[HSE06] tetragonal Ag5Ga4 in I4/mmm, #139, (110)-oriented surface, slab thickness = 7.0 Å: density of states within about 0.2 eV of the Fermi level = 0.387 states/eV per atom
[r²SCAN] monoclinic RuCo2Ni2 in C2/m, #12, (100)-oriented surface, slab thickness = 10.8 Å (remark: doubtful): work function = 4.76 eV
[PET-OMAD-S (machine-learned potential)] cubic TiPdZnAl in F-43m, #216: formation energy = -0.53 eV per atom
[vdW-DF] InRhF6 in C2/m, neutral F vacancy (site 2 of 2), 32-atom cell: net spin moment of the cell = 1 μB, largest spin moment on one atom = 0.835 μB
[optB86b-vdW] cubic BaNiSn in P2_13, #198, (001)-oriented surface, slab thickness = 13.7 Å: work function = 3.18 eV
[r²SCAN+D3(BJ)-ATM] cubic Zr6AuGa in Pm-3, #200, neutral Vac_Ga, supercell size: 32 atoms, reference: pure elements: formation energy = 4.45 eV
[PET-MAD-S 1.6 (machine-learned potential)] rhombohedral Pt3Cu4 in R3, #146: elastic constant C44 = 39.46 GPa, Poisson's ratio (Hill average) = 0.375
[PBEsol] trigonal La3Rh9P2 in P-3m1, #164, neutral Rh_P, supercell size: 28 atoms, reference: pure elements: formation energy = 5.25 eV
[HSE06] Cd2HgS2Te in Imm2: computed band gap = 0.89 eV
[PBEsol] orthorhombic CaCoGa4 in Pmma, #51: density of states within about 0.4 eV of the Fermi level = 0.324 states/eV per atom, shear modulus (Hill average) = 50.46 GPa, Young's modulus (Hill average) = 125.4 GPa, Poisson's ratio (Hill average) = 0.242, longitudinal speed of sound in a polycrystal = 4.862 km/s, transverse speed of sound in a polycrystal = 2.836 km/s
[r²SCAN] LaBiO3 in Pnma: lattice constant a = 6.540 Å, lattice constant b = 8.744 Å, lattice constant c = 6.004 Å, density = 7.659 g/cm³, mean distance to the nearest neighbour = 2.198 Å, shortest distance between two atoms = 2.126 Å
[PBEsol] trigonal IrCoPbO6 in P-31m, #162: net magnetic moment = 0.09 μB per atom
[PBEsol] monoclinic YMn3Al2Ga2O12 in C2/m, #12 (remark: not the ground state): longitudinal speed of sound in a polycrystal = 8.188 km/s, transverse speed of sound in a polycrystal = 4.564 km/s, elastic Debye temperature = 713.2 K
[vdW-DF-cx] ScIr2Ga4 in R-3m, (0001) surface, 20.7 Å film: work function = 4.13 eV
[HISS] tetragonal TaRuCo2 in I4/mmm, #139, (100)-oriented surface, slab thickness = 9.2 Å: computed band gap = 0.00 eV
[r²SCAN] monoclinic BeAs2 in P2_1/c, #14, (100)-oriented surface, slab thickness = 8.4 Å: surface energy = 0.58 J/m²
[PET-OMAD-S (machine-learned potential)] Pd5In in R32, Zn substituting for Pd (next to 2 In and 10 Pd), 1 in 20: substitution energy = -0.89 eV
[PBEsol] BaMgCu2Si2 in P-3m1: formation energy = -0.30 eV per atom
[HSE06] orthorhombic Sc4Sb3Se in Pmm2, #25, neutral Sc_Sb (site 1 of 3), 32-atom simulation cell: density of states within about 0.4 eV of the Fermi level = 0.464 states/eV per atom
[BEEF-vdW] monoclinic Pd6CuIn5 in C2/m, #12, neutral Vac_In (site 1 of 3), 24-atom simulation cell: density of states within about 0.4 eV of the Fermi level = 0.386 states/eV per atom
[r²SCAN] tetragonal Pd5InSe in P4/mmm, #123: density of states within about 0.4 eV of the Fermi level = 0.405 states/eV per atom
[r²SCAN+D3(BJ)+SOC] monoclinic ordered MoS1.5Te0.5 in P2/m, #10: hole mass (harmonic mean over directions) = 1.034 m_e
[HSE12s] TiAgIn, thin (11-20)-oriented layer, thickness: approx. 9 Å: density of states within about 0.2 eV of the Fermi level = 0.747 states/eV per atom
[OFR2] rhombohedral MgScAu4Zn2 in R-3m, #166, neutral Mg_Zn, supercell size: 32 atoms, reference: pure elements (remark: doubtful: it includes the strain energy of another functional's geometry): formation energy = -0.64 eV
[r²SCAN+D3(BJ)] PtPdTe3Se in P3m1: lattice constant a = 3.984 Å, lattice constant c = 10.18 Å, density = 9.058 g/cm³, mean distance to the nearest neighbour = 2.657 Å, mean spacing of the layers = 10.18 Å
[r²SCAN] MnNiSn in F-43m, Fe substituting for Ni, 1 in 8: density of states within about 0.4 eV of the Fermi level = 0.576 states/eV per atom, spin polarisation near the Fermi level = -10.18 %, net spin moment of the cell = 30.82 μB, largest spin moment on one atom = 3.792 μB
[PBEsol] orthorhombic InAlPAs in P222_1, #17: shear modulus (Hill average) = 34.98 GPa, Young's modulus (Hill average) = 89.93 GPa, Poisson's ratio (Hill average) = 0.285, Vickers hardness (empirical estimate) = 5.283 GPa, longitudinal speed of sound in a polycrystal = 5.216 km/s, transverse speed of sound in a polycrystal = 2.859 km/s
[PBEsol] monoclinic Nb4Cr2RuPd in Pm, #6: density = 9.268 g/cm³, mean distance to the nearest neighbour = 2.517 Å, lattice constant a = 4.932 Å, lattice constant b = 5.017 Å, lattice constant c = 4.946 Å, β of the conventional cell = 90.25 °
[r²SCAN] orthorhombic Ag3VTe4 in Pmn2_1, #31, Br_Te (site 3 of 3), sublattice concentration 1/16 (remark: doubtful: a label or description may not fit the structure that was computed): mean distance from the doped site to its 4 nearest neighbours = 3.327 Å
[PBEsol] orthorhombic Sc3As2 in Pnma, #62, neutral Vac_As (7-fold site), 40-atom simulation cell: density of states within about 0.4 eV of the Fermi level = 0.870 states/eV per atom
[OFR2] rhombohedral Zn3Si3WO12 in R3, #146, Ga_Zn, sublattice concentration 1/6 (remark: doubtful: it includes the strain energy of another functional's geometry): substitution energy = 0.97 eV
[rSCAN] cubic In3Se4 in Fd-3m, #227: density of states within about 0.4 eV of the Fermi level = 0.321 states/eV per atom